DFT results

At the DFT-HSE06 level, Cd$_{2}$ZnHg$_{5}$S$_{6}$Se$_{2}$ [P1, #1] (remark: doubtful: it includes the strain energy of another functional's geometry) shows a formation energy of -0.43 eV per atom.